DFT results

Within GW (G₀W₀@PBE), Ca1 O3 Ti1 [P4mm] is found to have a theoretical VBM–CBM gap of 4.3 eV. As measured, Ca1 O3 Ti1 (Pnma) has a band gap of 3.6 eV (approximate).